Calculated properties

## Ag2ZnSnS3Te (Cm)
DFT-r2SCAN results
average volume per atom: 25 Å^3/atom

## CdGeMg2O4 (Pmm2)
r2SCAN+rVV10 results
absorption edge at α = 10 μm⁻¹: 1.791 eV
reflectivity at 589 nm: 23.28 %
refractive index at a wavelength of 589 nm: 2.619
absorption index k at 589 nm: 0.746
refractive index at a wavelength of 193 nm: 2.032
absorption index k at 193 nm: 0.883

## BeHg4Te5 (I-4), +2.4% biaxial strain in the (001) plane
HSEsol results
calculated smallest direct gap: 0.392 eV

## CH₃F (#14), P = 4 GPa
rVV10 results
remark: doubtful: the cells may differ in a second way, such as a distortion that only some of them made, so their differences needn't come from the stated change
hole eff. mass (directional harmonic avg.): 2.186 m_0

## SnAu₃Mg₄ (#166)
DFT-r2SCAN results
density of states within about 0.2 eV of the Fermi energy: 0.280 states/eV per atom

## Rb4HfSe4 (I-42m), +2.25% biaxial strain in the (001) plane, other dimensions held
DFT-PBEsol results
energy difference ΔE with respect to the unstrained lattice: 2.803 meV atom⁻¹
average in-plane stress (tensile positive): 0.548 GPa

## Ga₃Cd₃Si₂SbO₁₄ (#150)
evGW@r2SCAN results
calculated band gap: 4.8 eV

## C7H11NO4 (P21)
rVV10 results
calculated smallest direct gap: 4.524 eV

## ReMoVSe5Te (Cm)
rev-vdW-DF2 results
average volume per atom: 21 Å^3/atom

## Y2BiN2 (I4/mmm)
DFT-r2SCAN results
density of states within about 0.2 eV of the Fermi energy: 0.893 states/eV per atom

## AgCa₂LiCl₆ (#146), P = 2 GPa
DFT (LDA) results
remark: doubtful
hole eff. mass (directional harmonic avg.): 3.091 m_0

## Hg₂Be₃S₃Te₂ (#119)
PET-MAD-S 1.6 (machine-learned potential) results
E_f: -0.5 eV per atom

## TaCo2Ni (I-4m2), +1.5% shear strain between [100] and [001]
DFT-PBEsol results
net spin moment: 0.4 μ_B/atom

## SnAlCuSe₄ (#74)
DFT-HSE06 results
calculated band gap: 0.8 eV
observed: SnAlCuSe4 (tetragonal): band gap 1.9 eV

## SeO₂ (#19), sheared by +2.4% between the [100] and [001] axes
HSE06+D3 results
m_e*: 1.28 m_0

## WNb₂Hf₂C₅ (#160), ordered, space group R3m, 10% unlike pairs
PET-OMAD-S (machine-learned potential) results
E_f: -0.6 eV per atom